Simulation summary

| crystal | symmetry | case | theory | remark | result |
|---|---|---|---|---|---|
| monoclinic HfO2 | - | Br_O, on the 4e site with 3 Hf + 1 O neighbours at a mean 2.19 Å | HSE06 hybrid DFT | - | shortest Br–O bond length, q = +3 1.98 Å; off-center displacement of Br (charge state +3) 1.54 Å |
| rhombohedral YOF | R-3m | Br on F's site | DD-RSH-CAM | this charge state isn't settled | shortest Br–O bond length, q = +4 1.69 Å; off-center displacement of Br (charge state +4) 1.38 Å; shortest Br–O bond length, q = +3 1.88 Å; off-center displacement of Br (charge state +3) 1.76 Å; shortest Br–O bond length, q = +2 1.98 Å; off-center displacement of Br (charge state +2) 1.98 Å |